Simulation summary

Task: estimate the r2SCAN-L result for GaInSc$_{2}$LuN$_{5}$ (Imm2) (remark: doubtful: it includes the strain energy of another functional's geometry).
Answer: energy of mixing from Sc3InGaN5 and Lu3InGaN5 in the Imm2 structure 15.51 meV/atom